GaP (F4̄3m, no. 216), interstitial He at the coherent twin boundary on (111), rotation twin, charge state 0, relative to the most stable bulk site
functional: r2SCAN (VASP)
remark: not checked against measurements
relative defect energy ΔE at a site with 3 gallium and 3 phosphorus neighbours, 0.1 Å from the fault mid-plane on the anion-face side: -0.226 eV
relative defect energy ΔE at a site neighbouring 4 Ga, 3.6 Å from the fault mid-plane on the anion-face side: 0.001 eV
site energy at 6.7 Å from the fault center toward the cation face, next to 4 P: 0.193 eV
relative defect energy ΔE at a site neighbouring 4 P, 9.1 Å from the fault mid-plane on the anion-face side: 0.193 eV